Simulation summary

crystal & symmetry & case & method & result \\
\hline
BaCaTi2O6 & P4mm, No. 99 & - & GGA-PBE & unit-cell edge length a 3.890 angstrom; c lattice constant 8.633 angstrom \\
Li2CuS2 & P-4m2, No. 115 & biaxially strained by -1.5% in the ordered crystal's own (001) plane & GGA-PBE & unit-cell edge length a 3.753 angstrom; c lattice constant 5.981 angstrom \\
Sc2YInAl2N6 & P1, No. 1 & carbon-for-nitrogen substitution (CN) (site 2 of 6), x_C = 5.56% & GGA-PBE & unit-cell edge length a 5.165 angstrom; b-axis lattice constant 6.058 angstrom; c lattice constant 6.102 angstrom; mean dopant-site bond length (CN = 4) 2.160 angstrom; ΔV/V (per-atom volumes) 0.498 % \\
rhombohedral Ba2BiTaO6 & - & tin-for-bismuth substitution (SnBi), 1-in-4 replacement & GGA-PBE & unit-cell edge length a 6.120 angstrom; c lattice constant 14.84 angstrom; mean dopant-site bond length (CN = 6) 2.294 angstrom; ΔV/V (per-atom volumes) -1.258 % \\
rutile-type ruthenium dioxide & - & nitrogen-for-oxygen substitution (NO), 1-in-16 replacement & r²SCAN & unit-cell edge length a 4.521 angstrom; c lattice constant 3.072 angstrom; mean dopant-site bond length (CN = 3) 1.891 angstrom; ΔV/V (per-atom volumes) 0.345 % \\
Mg2Zn3Te5 & R3m & As substituting for Te (site 4 of 5), 1 in 20 & GGA-PBEsol & unit-cell edge length a 4.342 angstrom; c lattice constant 54.38 angstrom; mean dopant-site bond length (CN = 4) 2.543 angstrom; ΔV/V (per-atom volumes) -1.308 % \\
Mg2CdZn2O5 & R3m & Mn substituting for Zn (site 1 of 2), 25% Mn & GGA-PBE & unit-cell edge length a 3.329 angstrom; c lattice constant 41.41 angstrom; mean dopant-site bond length (CN = 4) 2.021 angstrom; ΔV/V (per-atom volumes) 0.771 % \\
Fe7CoNi6 & P4/mmm, No. 123 & copper-for-nickel substitution (CuNi) (site 2 of 3), x_Cu = 8.33% & GGA-PBEsol & unit-cell edge length a 2.470 angstrom; c lattice constant 24.80 angstrom; mean dopant-site bond length (CN = 12) 2.505 angstrom; ΔV/V (per-atom volumes) 0.683 % \\